compound	case	theory	result
gas-phase reaction InH2(nPr) → InH3 + propene	-	PBE0-D3(BJ)	transition-state imaginary wavenumber (magnitude) 876 cm-1; internuclear distance of the partially broken C-H bond in the activated complex 1.683 Å; internuclear distance of the partially broken In-C bond in the activated complex 2.354 Å; In···H separation in the TS structure for the nascent bond 1.857 Å
gas-phase reaction Ga(NEtMe)3 + HF → GaF(NEtMe)2 + HNEtMe	-	PBE0-D3(BJ)	transition-state imaginary wavenumber (magnitude) 103 cm-1; internuclear distance of the partially broken F-H bond in the activated complex 1.036 Å; internuclear distance of the partially broken Ga-N bond in the activated complex 1.904 Å; N···H separation in the TS structure for the nascent bond 1.436 Å; Ga···F separation in the TS structure for the nascent bond 2.578 Å
gas-phase reaction TiCp2Cl2 + HF → TiCpFCl2 + CpH	-	PBE0-D3(BJ)	transition-state imaginary wavenumber (magnitude) 855 cm-1; internuclear distance of the partially broken F-H bond in the activated complex 1.223 Å; internuclear distance of the partially broken Ti-C bond in the activated complex 3.691 Å; C···H separation in the TS structure for the nascent bond 1.328 Å; Ti···F separation in the TS structure for the nascent bond 1.945 Å
gas-phase reaction SbH2(OEt) → SbH2(OH) + C2H4	-	PBE0-D3(BJ)	transition-state imaginary wavenumber (magnitude) 1538 cm-1; internuclear distance of the partially broken C-H bond in the activated complex 1.538 Å; internuclear distance of the partially broken O-C bond in the activated complex 1.716 Å; O···H separation in the TS structure for the nascent bond 1.148 Å
the gas-phase reaction Nb(OEt)5 + H2O → Nb(OH)(OEt)4 + EtOH	-	PBE0-D3(BJ)	transition-state imaginary wavenumber (magnitude) 855 cm-1; internuclear distance of the partially broken O-H bond in the activated complex 1.211 Å; internuclear distance of the partially broken Nb-O bond in the activated complex 2.194 Å; O···H separation in the TS structure for the nascent bond 1.197 Å; Nb···O separation in the TS structure for the nascent bond 2.214 Å
gas-phase reaction Al(NHMe)3 → AlH(NHMe)2 + HN=CH2	-	PBE0-D3(BJ)	transition-state imaginary wavenumber (magnitude) 404 cm-1; internuclear distance of the partially broken C-H bond in the activated complex 1.925 Å; internuclear distance of the partially broken Al-N bond in the activated complex 2.012 Å; Al···H separation in the TS structure for the nascent bond 1.687 Å
gas-phase reaction POCl3 + H2O → POCl2(OH) + HCl	-	PBE0-D3(BJ)	transition-state imaginary wavenumber (magnitude) 237 cm-1; internuclear distance of the partially broken O-H bond in the activated complex 1.026 Å; internuclear distance of the partially broken P-Cl bond in the activated complex 2.397 Å; Cl···H separation in the TS structure for the nascent bond 1.845 Å; P···O separation in the TS structure for the nascent bond 1.810 Å
gas-phase reaction WHBr3 → WBr2 + HBr	-	PBE0-D3(BJ)	transition-state imaginary wavenumber (magnitude) 516 cm-1; internuclear distance of the partially broken W-H bond in the activated complex 2.624 Å; internuclear distance of the partially broken W-Br bond in the activated complex 2.677 Å; Br···H separation in the TS structure for the nascent bond 1.450 Å
gas-phase reaction SiMe3(NHiPr) → SiHMe3 + HN=CMe2	-	PBE0-D3(BJ)	transition-state imaginary wavenumber (magnitude) 654 cm-1; internuclear distance of the partially broken C-H bond in the activated complex 1.475 Å; internuclear distance of the partially broken Si-N bond in the activated complex 2.169 Å; Si···H separation in the TS structure for the nascent bond 1.629 Å
the gas-phase reaction Hf(OtBu)4 → Hf(OH)(OtBu)3 + Me2C=CH2	-	PBE0-D3(BJ)	transition-state imaginary wavenumber (magnitude) 1486 cm-1; internuclear distance of the partially broken C-H bond in the activated complex 1.245 Å; internuclear distance of the partially broken O-C bond in the activated complex 2.177 Å; O···H separation in the TS structure for the nascent bond 1.433 Å
gas-phase reaction IrCl(PF3)2 + NH3 → Ir(NH2)(PF3)2 + HCl	-	PBE0-D3(BJ)	transition-state imaginary wavenumber (magnitude) 100 cm-1; internuclear distance of the partially broken N-H bond in the activated complex 1.774 Å; internuclear distance of the partially broken Ir-Cl bond in the activated complex 3.334 Å; Cl···H separation in the TS structure for the nascent bond 1.338 Å; Ir···N separation in the TS structure for the nascent bond 1.953 Å
gas-phase reaction AsH2(hmds) → AsH + SiMe3(NHSiMe3)	hmds: bis(trimethylsilyl)amido	PBE0-D3(BJ)	transition-state imaginary wavenumber (magnitude) 1497 cm-1; internuclear distance of the partially broken As-H bond in the activated complex 1.632 Å; internuclear distance of the partially broken As-N bond in the activated complex 2.081 Å; N···H separation in the TS structure for the nascent bond 1.383 Å
gas-phase reaction Ge(nBu)Cl3 → GeHCl3 + C4H8	C4H8: 1-butene	PBE0-D3(BJ)	transition-state imaginary wavenumber (magnitude) 740 cm-1; internuclear distance of the partially broken C-H bond in the activated complex 1.853 Å; internuclear distance of the partially broken Ge-C bond in the activated complex 2.034 Å; Ge···H separation in the TS structure for the nascent bond 1.623 Å
gas-phase reaction SeH(SMe) → Se + MeSH	-	PBE0-D3(BJ)	transition-state imaginary wavenumber (magnitude) 841 cm-1; internuclear distance of the partially broken Se-H bond in the activated complex 1.818 Å; internuclear distance of the partially broken Se-S bond in the activated complex 2.281 Å; S···H separation in the TS structure for the nascent bond 1.461 Å
the gas-phase reaction Co(iPr-amd)2 → Co(iPr-amd)(CH3) + CH3CH(CH3)NC(CH3)NCHCH3	iPr-amd: N,N'-diisopropylacetamidinate	PBE0-D3(BJ)	ν_imag of the transition state (magnitude) 322 cm-1; breaking C–C bond length in the transition state 2.127 Å; cobalt-nitrogen distance in the activated complex (bond being broken) 2.413 Å; TS Co···C distance (bond formation) 2.105 Å
gas-phase reaction Ga(NEtMe)3 + NH3 → Ga(NH2)(NEtMe)2 + HNEtMe	-	PBE0-D3(BJ)	transition-state imaginary wavenumber (magnitude) 1292 cm-1; internuclear distance of the partially broken N-H bond in the activated complex 1.259 Å; internuclear distance of the partially broken Ga-N bond in the activated complex 2.011 Å; N···H separation in the TS structure for the nascent bond 1.360 Å; Ga···N separation in the TS structure for the nascent bond 2.010 Å
the gas-phase reaction LaCp3 + NH3 → LaCp2(NH2) + CpH	-	PBE0-D3(BJ)	transition-state imaginary wavenumber (magnitude) 442 cm-1; internuclear distance of the partially broken N-H bond in the activated complex 1.666 Å; internuclear distance of the partially broken La-C bond in the activated complex 3.099 Å; C···H separation in the TS structure for the nascent bond 1.230 Å; La···N separation in the TS structure for the nascent bond 2.386 Å
gas-phase reaction Sn(OiPr)2 → SnH(OiPr) + Me2CO	-	PBE0-D3(BJ)	transition-state imaginary wavenumber (magnitude) 483 cm-1; internuclear distance of the partially broken C-H bond in the activated complex 1.832 Å; internuclear distance of the partially broken Sn-O bond in the activated complex 2.241 Å; Sn···H separation in the TS structure for the nascent bond 1.854 Å
the gas-phase reaction Ga(NiPr2)3 → GaH(NiPr2)2 + iPrN=CMe2	-	PBE0-D3(BJ)	transition-state imaginary wavenumber (magnitude) 659 cm-1; internuclear distance of the partially broken C-H bond in the activated complex 1.679 Å; internuclear distance of the partially broken Ga-N bond in the activated complex 2.066 Å; Ga···H separation in the TS structure for the nascent bond 1.704 Å
gas-phase reaction Sn(iPr)(NMe2)3 + NH3 → Sn(NH2)(NMe2)3 + C3H8	-	PBE0-D3(BJ)	transition-state imaginary wavenumber (magnitude) 1467 cm-1; internuclear distance of the partially broken N-H bond in the activated complex 1.238 Å; internuclear distance of the partially broken Sn-C bond in the activated complex 2.614 Å; C···H separation in the TS structure for the nascent bond 1.462 Å; Sn···N separation in the TS structure for the nascent bond 2.198 Å
gas-phase reaction AlH(CH3)I → Al(CH3) + HI	-	PBE0-D3(BJ)	ν_imag of the transition state (magnitude) 159 cm-1; aluminum-hydrogen distance in the activated complex (bond being broken) 1.792 Å; aluminum-iodine distance in the activated complex (bond being broken) 3.196 Å; TS I···H distance (bond formation) 1.87 Å
gas-phase reaction Ni(MeCp)2 + NH3 → Ni(MeCp)(NH2) + MeCpH	-	PBE0-D3(BJ)	transition-state imaginary wavenumber (magnitude) 424 cm-1; internuclear distance of the partially broken N-H bond in the activated complex 1.650 Å; internuclear distance of the partially broken Ni-C bond in the activated complex 3.316 Å; C···H separation in the TS structure for the nascent bond 1.204 Å; Ni···N separation in the TS structure for the nascent bond 1.906 Å
gas-phase reaction Ru(Me-amd)2(CO)2 + H2 → RuH(Me-amd)(CO)2 + HMe-amd	Me-amd: N,N'-dimethylacetamidinato	PBE0-D3(BJ)	transition-state imaginary wavenumber (magnitude) 361 cm-1; breaking H-H bond length in the transition state 0.777 Å; internuclear distance of the partially broken Ru-N bond in the activated complex 2.788 Å; N···H separation in the TS structure for the nascent bond 1.997 Å; Ru···H separation in the TS structure for the nascent bond 2.315 Å
the gas-phase reaction SbH2(NEt2) → SbH2(NHEt) + C2H4	-	PBE0-D3(BJ)	transition-state imaginary wavenumber (magnitude) 1222 cm-1; internuclear distance of the partially broken C-H bond in the activated complex 1.667 Å; internuclear distance of the partially broken N-C bond in the activated complex 1.542 Å; N···H separation in the TS structure for the nascent bond 1.164 Å